{"compound": "InSn3O", "space_group": "Cmcm", "method": "PBEsol", "volume [Å³ per atom]": 22.0}
{"compound": "Ta2GaCl6", "space_group": "C2/m", "system": "-1% biaxial strain in the (001) plane", "method": "LDA", "density of states within about 0.2 eV of the Fermi level [states/eV per atom]": 0.184}
{"compound": "W3ReS8", "space_group": "P-6m2", "system": "+1.5% biaxial strain in the (0001) plane", "method": "rev-vdW-DF2", "computed band gap [eV]": 0.00}
{"compound": "WMn2In", "space_group": "P4/mmm", "method": "PBEsol+DMFT", "computed band gap [eV]": 0.00}
{"compound": "PdSn3", "space_group": "Pmmn", "system": "+1% biaxial strain in the (001) plane", "method": "r²SCAN", "lattice constant a [Å]": 3.560, "lattice constant b [Å]": 6.073, "lattice constant c [Å]": 8.732, "density [g/cm³]": 8.138, "mean distance to the nearest neighbour [Å]": 2.781, "shortest distance from Pd to its first shell of neighbours [Å]": 2.756}
{"compound": "SnIn2Cu6Sb", "space_group": "Pmm2", "method": "r²SCAN", "density of states within about 0.2 eV of the Fermi level [states/eV per atom]": 0.294}
{"compound": "NiMn4Ta5", "space_group": "P4/mmm", "system": "at 16 GPa", "method": "TPSS", "density of states within about 0.2 eV of the Fermi level [states/eV per atom]": 0.560}
{"compound": "LiNiY", "space_group": "Pmma", "system": "on the lattice of YNiCu", "method": "HSE06", "computed band gap [eV]": 0.00}
{"compound": "C7H8Se", "space_group": "P21", "system": "at 1 GPa", "method": "r2SCAN+D3(BJ)", "lattice constant b [Å]": 4.734, "lattice constant c [Å]": 12.30, "density [g/cm³]": 1.821, "mean distance to the nearest neighbour [Å]": 1.152, "shortest distance from H to its first shell of neighbours [Å]": 1.080, "longest distance from H to its first shell of neighbours [Å]": 1.475}
{"compound": "SO2", "space_group": "Aea2", "system": "+1.6% uniaxial strain along [100]", "method": "PET-OMat-S+D3(BJ) (machine-learned potential)", "energy relative to the unstrained cell [meV/atom]": 0.186, "uniaxial stress, positive in tension [GPa]": 0.210}
{"compound": "GaBN2", "space_group": "Aem2", "method": "HSE06", "computed smallest direct gap [eV]": 4.623}
{"compound": "Fe2CoSn", "space_group": "F-43m", "method": "PBEsol+DMFT", "largest lasting moment of a d shell in the paramagnet [μB]": 2.527, "largest instantaneous moment of a d shell [μB]": 2.732}
{"compound": "C6H4Se4", "space_group": "P21/c", "method": "r2SCAN+D3(BJ)", "volume [Å³ per atom]": 15.3}
{"compound": "Pb3GeSe4", "space_group": "I4/mmm", "method": "r²SCAN", "energy of formation [eV per atom]": -0.50}
{"compound": "ordered Mg0.5Cd0.5Cu2P2", "space_group": "C2/m", "method": "MACE-MPA-0 (machine-learned potential)", "shear modulus (Hill average) [GPa]": 18.59, "Young's modulus (Hill average) [GPa]": 51.84, "Poisson's ratio (Hill average)": 0.394, "longitudinal speed of sound in a polycrystal [km/s]": 4.531, "transverse speed of sound in a polycrystal [km/s]": 1.892, "elastic Debye temperature [K]": 250.5}
{"compound": "Ni5Co5Fe2", "space_group": "C2/m", "system": "-1% biaxial strain in the (010) plane", "method": "PET-OMat-S (machine-learned potential)", "energy relative to the unstrained cell [meV/atom]": 1.621, "mean in-plane stress, positive in tension [GPa]": -2.477}
{"compound": "Lu2YLaO6", "space_group": "P4/mmm", "method": "vdW-DF-cx", "hole mass (harmonic mean over directions) [m_e]": 0.799}
{"compound": "Ta4RuCo4Ni", "space_group": "P4/mmm", "method": "PBEsol", "remark": "doubtful", "net moment [μB per atom]": 0.30}
{"compound": "Bi2SbS2", "space_group": "C2/m", "method": "LAK", "energy of formation [eV per atom]": -0.27}
{"compound": "Fe4MoTa", "space_group": "P-3m1", "method": "TM", "remark": "doubtful: it includes the strain energy of another functional's geometry", "energy of formation [eV per atom]": -0.08}
{"compound": "In2Al2As3Sb", "space_group": "R3m", "method": "OFR2", "remark": "doubtful: it includes the strain energy of another functional's geometry", "energy of formation [eV per atom]": -0.32}
{"compound": "Re2MoTe6", "space_group": "P-6m2", "method": "PBEsol+DMFT", "largest lasting moment of a d shell in the paramagnet [μB]": 0.154, "largest instantaneous moment of a d shell [μB]": 1.808, "mass enhancement of the quasiparticles": 1.031}
{"compound": "TiB4", "space_group": "Immm", "method": "PBEsol", "density [g/cm³]": 3.589, "mean distance to the nearest neighbour [Å]": 1.876, "lattice constant a [Å]": 2.981, "lattice constant b [Å]": 5.010, "lattice constant c [Å]": 5.645, "mean distance from the Ti site to its 12 nearest neighbours [Å]": 2.271}
{"compound": "CoCs5SeO2", "space_group": "P4/mmm", "method": "LDA+U", "largest spin moment on one atom [μB]": 1.794}
{"compound": "TaHf2S2Se4", "space_group": "P3m1", "method": "LDA", "computed band gap [eV]": 0.00}
{"compound": "PtCu5TaTi", "space_group": "Pmm2", "system": "-1.2% biaxial strain in the (001) plane", "method": "r²SCAN", "volume [Å³ per atom]": 13.4}
{"compound": "BiCs6SbSe6", "space_group": "R3m", "method": "HSE06", "remark": "doubtful: it includes the strain energy of another functional's geometry", "energy of formation [eV per atom]": -1.01}
{"compound": "Nb5MnPt4", "space_group": "P4/mmm", "system": "on the lattice of Nb5MnRh4", "method": "HSE06", "computed band gap [eV]": 0.00}
{"compound": "ZnPd2Y", "space_group": "Pmma", "method": "r²SCAN", "density of states within about 0.2 eV of the Fermi level [states/eV per atom]": 0.463}
{"compound": "C3H5NO2", "space_group": "P-1", "method": "r2SCAN+D3(BJ)", "energy of formation [eV per atom]": -0.50}
{"compound": "Ga5FeTa", "space_group": "P4/mmm", "system": "-1.5% biaxial strain in the (001) plane", "method": "PBEsol", "remark": "doubtful: the k-mesh, or the interpolation on it, may be too coarse", "density of states within about 0.2 eV of the Fermi level [states/eV per atom]": 0.467}
{"compound": "SnSO3", "space_group": "P21/m", "method": "r²SCAN", "energy of formation [eV per atom]": -1.30}